DFT results

SrAl₂Ga₂ (I4/mmm, no. 139) was studied in rev-vdW-DF2 (remark: doubtful: it includes the strain energy of another functional's geometry), where its energy relative to the composition-weighted average of SrAl₄ and SrGa₄ in their I4/mmm forms equals -41.84 meV/atom.